Computed values

- ordered GeTe0.5Se0.5 (No. 166), hole carriers: HSE06 + spin-orbit coupling peak relaxation-time-normalized power factor at 300 K with S at least 100 μV K⁻¹ in absolute value 5.2 ×10¹⁰ W/(m K² s)